First-principles data

Task: estimate the GGA-PBEsol result for RuSrZn [P-6m2].
Answer: bulk modulus 59 GPa

Q: What does GGA-PBEsol give for YBiO4 [C2/c]?
A: The bulk modulus is 136 GPa.

Q: What does PET-OMat-S+D3(BJ) (machine-learned potential) give for SnSi5C6 [P3m1]?
A: The bulk modulus is 195 GPa.

Q: What does PET-OMat-S+D3(BJ) (machine-learned potential) give for BeHg2Te3 [Cmc2_1]?
A: The bulk modulus is 46 GPa.